{"formula": "mono-H-terminated Si(100)-(2×1) (one H bonded to each dimer atom)", "case": "etch step (*Si)2(*SiH)SiH + MeOH(g) → (*Si)2(*SiH)Si(OCH3) + H2(g) (MeOH replacing H), simulation cell with a 1.18 nm² cross-section parallel to the surface", "xc": "transition-state theory on r²SCAN+rVV10", "remark": "this method missed its lab check on barriers", "log10 r (r in s⁻¹ per free site) from the gas phase at 1 Torr, 25 °C": -17.1, "log10 r (r in s⁻¹ per free site) from the gas phase at 1 Torr, 250 °C": -9.1, "log10 r (r in s⁻¹ per free site) from the gas phase at 1 Torr, 600 °C": -4.7, "log10 k_ads→TS (s⁻¹) at 25 °C, adsorbed state as reactant": -11.0, "log10 k_ads→TS (s⁻¹) at 250 °C, adsorbed state as reactant": -1.4, "log10 k_ads→TS (s⁻¹) at 600 °C, adsorbed state as reactant": 3.7}
{"formula": "a-SiO₂ with 4.1 F atoms/nm²", "case": "etch step (*O)2SiF2 + CH3F(g) → (*O)SiF3 + *OCH3 (CH3F breaking the Si-O back bond), cleavage of the 1.61 Å bond of the Si initially coordinated by F at 1.56 and 1.58 Å and O at 1.60 and 1.61 Å, cell area 1.45 nm²", "xc": "transition-state theory on RPBE//r²SCAN+rVV10", "remark": "r2SCAN+rVV10 missed its lab check on barriers; one patch of a glass that a learned potential made; one site of one small amorphous model; the surface is metastable, as it has a lower form", "log₁₀ of the barrier-crossing rate (s⁻¹ per free site) from the gas phase at 25 °C and 1 Torr": -45.8, "log₁₀ of the barrier-crossing rate (s⁻¹ per free site) from the gas phase at 250 °C and 1 Torr": -25.3, "log₁₀ of the barrier-crossing rate (s⁻¹ per free site) from the gas phase at 600 °C and 1 Torr": -14.1}
{"formula": "(2×1)-reconstructed Ge(100) surface with each dimer atom capped by a single F", "case": "etch step (*Ge)2(*GeF)GeF + HF(g) → (*Ge)2GeF2 + *GeHF (HF breaking the Ge-Ge dimer bond), computational cell spanning 1.28 nm² in the surface plane", "xc": "transition-state theory on HSE06-D3(BJ)//r²SCAN+rVV10", "remark": "r2SCAN+rVV10 missed its lab check on barriers", "log₁₀ of the barrier-crossing rate (s⁻¹ per free site) from the gas phase at 25 °C and 1 Torr": -12.9, "log₁₀ of the barrier-crossing rate (s⁻¹ per free site) from the gas phase at 250 °C and 1 Torr": -5.9, "log₁₀ of the barrier-crossing rate (s⁻¹ per free site) from the gas phase at 600 °C and 1 Torr": -2.2, "log10 of the elementary-step rate constant in s⁻¹ from the adsorbed state at T = 25 °C": -8.3, "log10 of the elementary-step rate constant in s⁻¹ from the adsorbed state at T = 250 °C": 0.9, "log10 of the elementary-step rate constant in s⁻¹ from the adsorbed state at T = 600 °C": 5.7}
{"formula": "pseudomorphic Si₀.₅Ge₀.₅(001)-2×1 on the Si lattice (−2.0% strain), with co-adsorbed H on sites surrounding the reaction site", "case": "reaction Si2H6(g) → SiH3* + SiH3* (dissociative adsorption) at the two atoms of one dimer (bare Si and bare Si), cell cross-section 2.36 nm² parallel to the surface", "xc": "transition-state theory on rev-vdW-DF2//r²SCAN+rVV10", "remark": "r2SCAN+rVV10 missed its lab check on barriers; a lower path may exist; one random arrangement of the alloy", "log10 r (r in s⁻¹ per free site), from the gas phase at 1 Torr and 400 °C": -0.5, "log10 r (r in s⁻¹ per free site), from the gas phase at 1 Torr and 600 °C": 0.0, "log10 r (r in s⁻¹ per free site), from the gas phase at 1 Torr and 800 °C": 0.3, "log10 r (r in s⁻¹ per free site), from the gas phase at 1 Torr and 1000 °C": 0.6, "log10 k_ads→TS (k in s⁻¹) at 400 °C": 7.7, "log10 k_ads→TS (k in s⁻¹) at 600 °C": 8.7}
{"formula": "clean Ga-adatom GaN(0001)-(2×2) surface", "case": "reaction CH4(g) → CH3* + H* (dissociative adsorption; CH3 goes to the Ga rest atom and H to the Ga adatom) at an adatom and the nearest rest atom (bare Ga and bare Ga), cell cross-section 1.05 nm² parallel to the surface", "xc": "transition-state theory on r²SCAN+rVV10", "remark": "this method missed its lab check on barriers", "log10 r (r in s⁻¹ per free site), from the gas phase at 1 Torr and 700 °C": -1.1, "log10 r (r in s⁻¹ per free site), from the gas phase at 1 Torr and 900 °C": -0.3, "log10 r (r in s⁻¹ per free site), from the gas phase at 1 Torr and 1100 °C": 0.3}
{"formula": "otherwise H-covered 4H-SiC(0001) with bilayer steps", "case": "reaction N2(g) → N2* (addition to dangling bonds; one N atom bonds to each site) at an atom of a step's edge and a top atom bonded to it (bare C and bare Si), 2.62 nm² cell", "xc": "transition-state theory on r²SCAN+rVV10", "remark": "this method missed its lab check on barriers", "log10 r (r in s⁻¹ per free site), from the gas phase at 1 Torr and 1100 °C": -1.8, "log10 r (r in s⁻¹ per free site), from the gas phase at 1 Torr and 1350 °C": -1.2, "log10 r (r in s⁻¹ per free site), from the gas phase at 1 Torr and 1600 °C": -0.7}